First-principles data

crystal & space group & case & functional & remark & E$_{vac}$ − E$_{CBM}$ [eV] & experimental value \\
\hline
(10-10)-oriented ordered Si$_{0.5}$Ge$_{0.5}$ surface & P6$_3$mc & 6.8 Å thick hydrogen-passivated film & PBE & - & 3.54 & - \\
iron(III) oxychloride & Pmmn & 2D form, layer number N = 1 & LDA+U & doubtful & 6.03 & - \\
1T-HfS2 & P-3m1 & sheet, 2 layers & HSE06@PBE & - & 4.76 & - \\
GeSSe & - & $\mathrm{Se_{Ge}}^{×}$ center in a sheet, 36-atom simulation cell, biaxially strained in-plane by -1% & LDA & doubtful & 5.81 & - \\
(10-10)-oriented KSnAs surface & P6$_3$mc & 7.1-Å-thick slab & PBEsol & - & 2.77 & - \\
ordered W$_{0.5}$Mo$_{0.5}$Se$_2$ & - & 2D form & PBEsol & - & 3.69 & - \\
(11-20)-oriented ordered InAs$_{0.5}$Sb$_{0.5}$ surface & P3m1 & 8.9-Å-thick slab & RPBE & - & 3.77 & - \\
(10-10)-oriented wurtzite gallium monophosphide surface & P6$_3$mc & 6.6-Å-thick slab & rSCAN & - & 3.85 & GaP (cubic, F-43m): electron affinity = 4 eV \\